DFT results

compound; symmetry; case; method; remark; computed band gap [eV]; observed
Zr4C2SbS; P-6m2; -; HISS; -; 0.00; -
trigonal Cd2ZnS2Te; P3m1, no. 156; +1.5% uniaxial deformation along [1-100], cell otherwise fixed; HSE06; -; 0.53; -
monoclinic Ni3Au3Sn2; Pm, no. 6; (001) plane strained biaxially by +0.8%; vdW-DF-cx; -; 0.00; -
tetragonal HfSi5N8; I-4, no. 82; -; HSE06; -; 4.77; -
SnGeSe2; P21/m; -; HSE06; -; 0.98; -
CsTcF6; R-3m; -; PBEsol; -; 0.00; -
orthorhombic AgCu3Al8; C222, no. 21; -; LAK; -; 0.00; -
C8H6N2O2S4; P-1; at 1.5 GPa; HSE06+D3; -; 1.75; -
orthorhombic C4H11NO2S; Pmn21, no. 31; [100]–[001] shear strain: +2.25%; evGW0@r2SCAN; -; 9.34; -
GeSe; P63/mmc; -1.2% biaxial strain in the (10-10) plane; HISS; -; 0.00; unstrained GeSe (orthorhombic distorted rocksalt, Pnma): band gap = 1.1 eV
trigonal Rh5Pd; P-3m1, no. 164; -; HISS; -; 0.00; -
UIr2Ge2; I4/mmm; +2% biaxial strain in the (001) plane; v2-sregTM; not the ground state; 0.00; -
trigonal Ga4Al2As3Sb3; P3m1, no. 156; -; WC; -; 0.00; -
hexagonal Ti4GeC2P; P-6m2, no. 187; -; MS-B86bl; -; 0.00; -
tetragonal PdNi2In; I-4m2, no. 119; -; WC; -; 0.00; -
triclinic Cu3AgPb2Te6; P1, no. 1; +3% uniaxial deformation along [001], cell otherwise fixed; LDA; -; 0.00; -